Simulation summary

v2-sregTM gives a neutral O vacancy (site 4 of 4) in SiO2 in Pmma (36-atom cell) a theoretical largest E_g near the Fermi energy of 5.491 eV and a theoretical E_gap (HOMO-LUMO) of 5.491 eV. In experiments on undoped SiO2 (phase not stated), the band gap is 9.0 eV (300 K).